Computed values

Fe2NiPd (space group I4/mmm, tetragonal); r2SCAN; average volume per atom: 12 Å^3/atom
CsNaZnI4 (space group P2_1/m, monoclinic); r2SCAN+rVV10; average volume per atom: 40 Å^3/atom
C10H14ClN3O2 (space group Cc, monoclinic); HSE06; theoretical energy band gap: 3.5 eV
VMoAl (space group P3m1, trigonal); r2SCAN; minimum vanadium–molybdenum bond distance d_min: 2.59 Å; shortest Al–Al distance: 2.68 Å
Fe4Ni7Pt (space group P-1, triclinic); r2SCAN; minimum iron–nickel bond distance d_min: 2.41 Å; shortest Ni–Ni distance: 2.47 Å; minimum nickel–platinum bond distance d_min: 2.52 Å
Co2ZnGa2 (space group P4/mbm); r2SCAN; E_form: -0.1 eV atom⁻¹
Na3MoF6 (space group P21/c); r2SCAN+U shifted to the HSE06 gap; absorption threshold for vertical transitions at α = 1 μm⁻¹: 7.84 eV; theoretical absorption edge offset above E_g: 3.39 eV; absorption threshold for vertical transitions at α = 10 μm⁻¹: 8.36 eV; direct absorption coefficient at 589 nm: 0.00 per μm; ideal solar cell efficiency η (thickness L = 0.5 μm, direct absorption): 0.0 %
Cs3Ca2MgCl9 (space group P-3m1, trigonal); r2SCAN + spin-orbit coupling; valence-band spin-splitting energy: 0.00 meV; spin-splitting parameter α of the valence band: 0.00 eV Å; energy separation of the spin-split conduction bands: 0.00 meV; coefficient α of the linear-in-k spin splitting in the conduction band: 0.00 eV Å
Mg14AgAl (space group P4/mmm, tetragonal); r2SCAN; optical dielectric constant (real part, 633 nm): -31; Im(ε) at 633 nm: 10
BaPd2Zn (space group R-3m, rhombohedral); r2SCAN; Ba 5d projected DOS at the Fermi level (states/eV per Ba atom): 0.50; Pd 4d projected DOS at the Fermi level (states/eV per Pd atom): 0.14; Zn 3d projected DOS at the Fermi level (states/eV per Zn atom): 0.010
ordered In0.375Ga0.625 (space group P4/mmm, tetragonal); r2SCAN; average In Bader charge: 0.04 e; average Ga Bader charge: -0.03 e
Mn2CoRu (space group P4/mmm); r2SCAN + spin-orbit coupling; magneto-crystalline anisotropy energy density K_MCA: 0.58 MJ/m³; E_MAE: 0.060 meV per magnetic atom; anisotropy field: 0.85 T; κ (magnetic hardness): 0.50; upper limit of the energy product: 573 kJ/m³; spin contribution to the magnetization: 1.70 T
La2Cu2Au (space group C2/m, monoclinic); r2SCAN; interband contribution to ε_2 at 0.5 eV: 88; interband contribution to ε_2 at 0.75 eV: 59; interband contribution to ε_2 at 1 eV: 47; interband contribution to ε_2 at 1.25 eV: 35; interband contribution to ε_2 at 1.5 eV: 21; interband contribution to ε_2 at 2 eV: 11
PdSeS (space group P3m1, trigonal); r2SCAN+rVV10; zz component of the Se electric-field-gradient tensor in its principal axis system: 2.58 ×10²¹ V/m²; quadrupole asymmetry parameter for selenium: 0.00; zz component of the S electric-field-gradient tensor in its principal axis system: 0.90 ×10²¹ V/m²; quadrupole asymmetry parameter for sulfur: 0.00; absolute value of the nuclear quadrupole coupling constant of sulfur: 1.51 MHz; highest S NQR frequency: 0.755 MHz
CaNiAl9 (space group P6_3/mmc, hexagonal); r2SCAN; shear modulus: 40.0 GPa; E: 103 GPa; Poisson's ratio σ: 0.29; ρ_calc: 2.93 g/cm^3; B: 78.8 GPa; universal elastic anisotropy index: 0.46
Fr2CuCr4O14·2H2O (space group P-1); r2SCAN+U shifted to the HSE06 gap; absorption threshold for vertical transitions at α = 1 μm⁻¹: 4.45 eV; theoretical absorption edge offset above E_g: 0.64 eV; absorption threshold for vertical transitions at α = 10 μm⁻¹: 5.02 eV; direct absorption coefficient at 589 nm: 0.00 per μm; ideal solar cell efficiency η (thickness L = 0.5 μm, direct absorption): 0.0 %